Calculated properties

formula & system & theory & remark & partial charge of the reacting W atom at the transition state from Bader analysis [e] & partial charge of the reacting C atom at the transition state from Bader analysis [e] & partial charge of the reacting H atom at the transition state from Bader analysis [e] \\
\hline
W(110) (clean surface) & reaction HfCp(NMe2)3 → C11H22HfN3* + H* (by C-H scission; HfCp(NMe2)3 = (cyclopentadienyl)tris(dimethylamido)hafnium) at a full inhibitor layer of trimethoxy(phenyl)silane (bound by SiPh(OMe)3 → SiC9H13O3* + ½ H2; 1.3 per nm²), less one molecule per cell,, 1.48 nm² supercell & r2SCAN+rVV10 & an unconfirmed saddle & 0.22 & 0.13 & -0.20 \\